DFT results

low-density a-InGaZnO4 (ρ = 5.53 g/cm³), O atom (bonded to 3 In at 2.05 to 2.11 Å), quenched structure 3, no defects by r2SCAN with semicore states (remark: such values missed their lab check; a learned potential made the glass) -> NQCC C_Q for ¹⁷O 5.04 MHz